First-principles data

Mo3WO12 (Cm), at 4 GPa; DFT-r2SCAN; average volume per atom 13.7 A^3/atom